Simulation summary

Compound & Space group & Case & Method & Remark & Principal component of A(¹⁷⁷Hf) with the smallest absolute value [MHz] & Principal component of A(¹⁷⁷Hf) with the second-largest magnitude [MHz] & ¹⁷⁷Hf principal hyperfine coupling constant (largest in magnitude) [MHz] \\
\hline
monoclinic hafnium(IV) oxide & P2₁/c, #14 & defect pair of an oxygen interstitial and a silicon atom occupying a hafnium lattice site (Oᵢ–Si_Hf), charge -1, spin 1/2, about C1 symmetry, nucleus: Hf with 7 O at 2.04 to 2.27 Å, 2.14 Å from the atom with the most spin & HSE06 & this charge is never the stable one; the isotropic part lacks core polarization & -8.43 & -8.58 & -10.2 \\